crystal, symmetry, case, functional, remark, result
silicon carbide (SiC), F-43m, "Si-site Sc in the core of the 90° Si-core Shockley partial, Burgers vector 1/6⟨112⟩, line along ⟨110⟩, glide plane (111), core structure: glide set, with the double-period reconstruction, one defect per 12.3 Å of line", r²SCAN, this method missed its lab check in Si, "binding energy to the dislocation (positive if they attract, Fermi level at mid-gap, charge +1 at the core and -1 in the bulk) 2.34 eV; binding energy to the dislocation (positive if they attract, charge 0) 2.65 eV; binding energy to the dislocation (positive if they attract, charge -1) 1.46 eV"
platinum (Pt), Fm-3m, "freestanding (111) thin film (t = 0.68 nm), thickness: 3 atomic layers, adsorbate: F (ordered, top side only), coverage: 7.5 atoms/nm²", RPBE on rescaled PBEsol geometries, not checked against measurements, "adsorption energy per F atom (against ½ F2, negative if bound, without zero-point energy) -1.71 eV"
"wet-etch step in which water, helped by H3PO4, breaks the Si-O bond of Si(OH)3-OH in aqueous solution", -, "3 additional explicit water molecules, 1 M etchant, associative mechanism, second alternative to the lowest pathway found", r²SCAN-D4/SMD//B3LYP-D4, this method missed its lab check, Gibbs energy barrier at 25 °C (largest rise from the reactants or any minimum reached first) 68.1 kJ/mol
gaseous CHF2OCH3, -, name: difluoromethyl methyl ether, G0W0@ωB97X-D3(BJ)//ωB97X-D3(BJ), not checked against measurements, "binding energy of occupied level 12 (counted from the highest, with levels of like energy grouped) 22.2 eV; binding energy of occupied level 13 (counted from the highest, with levels of like energy grouped) 24.8 eV; binding energy of occupied level 14 (counted from the highest, with levels of like energy grouped) 33.3 eV; binding energy of occupied level 15 (counted from the highest, with levels of like energy grouped) 37.6 eV; binding energy of occupied level 16 (counted from the highest, with levels of like energy grouped) 39.6 eV"